Simulation summary

With HSE06, we obtain for S<sub>3</sub>TeZr<sub>4</sub> [Pmm2, #25] (remark: doubtful: the cell and its end members may not have kept one structure) an energy of mixing from ZrTe and ZrS in the Pnma structure of 90.15 meV/atom.